Simulation summary

PH adsorbed on the Al/Cu-terminated (001) surface of η2-CuAl, indexed with b < c < a | rev-vdW-DF2 | shortest bond from adsorbate P to surface Al 2.49 Å | shortest bond from adsorbate P to surface Cu 2.56 Å | P-H bond length within the adsorbate 1.44 Å